Calculated properties

[r²SCAN] (112)-oriented LaNi₂GeSb surface (P4/nmm), NSP calculation: surface energy σ = 1.2 J/m²
[r2SCAN+rVV10] (001)-oriented CsHgSbSe₃ surface (Cmc2₁): surface energy σ = 0.3 J/m²
[r2SCAN+rVV10] (0001)-oriented Y₃SCl₃ surface (R-3): surface energy σ = 0.1 J/m²
[vdW-DF-cx] (11-20)-oriented Ta₂CSe₂ surface (P3m1): surface energy σ = 1.7 J/m²
[r²SCAN] (1-10)-oriented La₁₇Sn₆VO₃₆ surface (P1): surface energy σ = 0.8 J/m²
[r²SCAN] (121)-oriented olivine-type Mg₂SiSe₄ surface: surface energy σ = 0.4 J/m²
[r²SCAN] Sc3Zn3O (Fd-3m), (331) surface: surface energy σ = 1.6 J/m²
[r²SCAN] (210)-oriented HgZn₃₁O₁₆Se₁₆ surface (C2): surface energy σ = 0.5 J/m²
[r²SCAN] (201)-oriented Cr₃Ni₁₂Zn surface (P4/mmm): surface energy σ = 2.4 J/m²
[r²SCAN] (100)-oriented Cu₂ZnSiSe₂S₂ surface (C2): surface energy σ = 0.4 J/m²
[r²SCAN] (10-10)-oriented Ti₂IrAl₃ surface (P6₃/mmc): surface energy σ = 1.6 J/m²
[r2SCAN+rVV10] güggenite (Cu₂MgO₃), (001) surface: surface energy σ = 1.1 J/m²
[r2SCAN+rVV10] (012)-oriented SrPrCuSe₃ surface (Pnma): surface energy σ = 0.7 J/m²
[r²SCAN] Tc3Fe9Co (P1), (02-3) surface: surface energy σ = 2.6 J/m²
[r²SCAN] (103)-oriented Ti₂NbPd surface (P4/mmm): surface energy σ = 2.1 J/m²
[r²SCAN] TaAs (I41md), (114) surface: surface energy σ = 2.1 J/m²
[r²SCAN] indium monosulfide (InS) (I4/mmm), (310) surface: surface energy σ = 0.4 J/m²
[r²SCAN] (120)-oriented Cd₂SeS surface (Pna2₁): surface energy σ = 0.4 J/m²
[r2SCAN+rVV10] (100)-oriented ZrTi₂Ga₅ surface (P4/mbm): surface energy σ = 1.7 J/m²
[r2SCAN+rVV10] Y3CdO (Pm-3m), (110) surface: surface energy σ = 1.6 J/m²
[r²SCAN] ZnIn2SnN4 (I-42m), (111) surface (remark: may be polar): surface energy σ = 1.9 J/m²
[r²SCAN] (010)-oriented TbPdGe surface (Imm2): surface energy σ = 1.5 J/m²
[r2SCAN+rVV10] (011)-oriented alpha-tetraarsenic tetrasulfide surface: surface energy σ = 0.2 J/m²
[r²SCAN] samarium selenite (Sm₂(SeO₃)₃) (P-1), (100) surface: surface energy σ = 0.3 J/m²
[r2SCAN+rVV10] (111)-oriented Hf₃Zn₃N surface (Fd-3m): surface energy σ = 2.2 J/m²
[r²SCAN] (100)-oriented K₂HgSnTe₄ surface (I-42m): surface energy σ = 0.2 J/m²
[r2SCAN+rVV10] (310)-oriented Zr₅TaSi₄ surface (P4/m): surface energy σ = 2.5 J/m²
[r²SCAN] (001)-oriented Y₂Ta₃Ge₄ surface (P2₁/c): surface energy σ = 1.9 J/m²
[r²SCAN] (100)-oriented LiCaBi surface (Pnma): surface energy σ = 0.7 J/m²
[r2SCAN+rVV10] (20-23)-oriented Ba₂Ga₃Ge surface (P-6m2): surface energy σ = 0.8 J/m²
[r²SCAN] (010)-oriented Ba₈Sr₇Bi₈MgIn₈O₄₈ surface (P1) (remark: may be polar): surface energy σ = 1.1 J/m²
[r²SCAN] (0001)-oriented V₄AlC₃ MAX phase surface: surface energy σ = 2.4 J/m²